First-principles data

PBE+D3(BJ) gives a sheet of NbS2 [P63/mmc] (1 layer) a WF of 6.07 eV.

DFT (LDA) gives the (10-10) surface of Be2Cr [P63/mmc] (10.9 Å film) (remark: doubtful) a WF of 4.87 eV.